Li₂SrSiSe₄ (I4̄2m, #121) | the Wannier-Mott model (on r2SCAN's masses and permittivity) (remark: by the Wannier-Mott model) | calculated Eb of the optical-gap exciton: 0.14 eV
β-NaFeO2-type CdGeN₂ | the Wannier-Mott model (on r2SCAN's masses and permittivity) (remark: by the Wannier-Mott model) | calculated Eb of the optical-gap exciton: 0.04 eV
Tl₂TiO₃ (Pnma, #62) | the Wannier-Mott model (on r2SCAN's masses and permittivity) (remark: by the Wannier-Mott model) | calculated Eb of the optical-gap exciton: 0.25 eV
Mg2Cd3Se5 (Cmc21) | the Wannier-Mott model (on r2SCAN's masses and permittivity) (remark: by the Wannier-Mott model) | calculated Eb of the optical-gap exciton: 0.06 eV
Sc₂GeTe₄ (C2/m, #12) | the Wannier-Mott model (on r2SCAN's masses and permittivity) (remark: by the Wannier-Mott model) | calculated Eb of the optical-gap exciton: 0.01 eV